Task: estimate the PBEsol result for Ag6InSn [Cmmm] (1 + 1 superlattice).
Answer: E_form 0.0 eV atom⁻¹

Q: What does r2SCAN-L give for HfTiAg2 [P21/m] (2 + 2 superlattice) (remark: doubtful: it includes the strain energy of another functional's geometry)?
A: The E_form is 0.0 eV atom⁻¹.

Q: What does MACE-MPA-0 (machine-learned potential) give for Y4Ru2Zn2BC [Pmma, #51] (m/n superlattice, m = 2, n = 2)?
A: The E_form is -0.3 eV atom⁻¹.

Q: What does rSCAN give for BaZnO2 [R-3m, #166]?
A: The E_form is -2.1 eV atom⁻¹.

Task: estimate the AM05 result for SrO2 [C2/c, #15].
Answer: E_form -2.0 eV atom⁻¹
In experiments on SrO2 (I4/mmm), the formation enthalpy is -641.42 kJ/mol (298 K).

Q: What does PET-MAD-S 1.6 (machine-learned potential) give for HgP2 [P6_3/mmc, #194]?
A: The E_form is 0.0 eV atom⁻¹.

Task: estimate the WC result for Sc2Ni8ZnAu [P-4m2, #115] (m/n superlattice, m = 2, n = 2) (remark: doubtful: it includes the strain energy of another functional's geometry).
Answer: E_form -0.4 eV atom⁻¹

Q: What does MACE-MPA-0 (machine-learned potential) give for Pd2Pb2SeS [P21] (4 + 4 superlattice)?
A: The E_form is -0.3 eV atom⁻¹.